Computed values

Formula  Space group  Method  Result
In2HgGeN4  I-42m  HSE06  computed minimum direct band gap 0.68 eV; computed band-gap energy (incl. SOC) 0.64 eV
ZrPb3O8  P2  HSE06  computed minimum direct band gap 2.10 eV; computed band-gap energy (incl. SOC) 2.02 eV; D_calc 8.81 g/cm^3; energy relative to the most stable decomposition products 31 meV atom⁻¹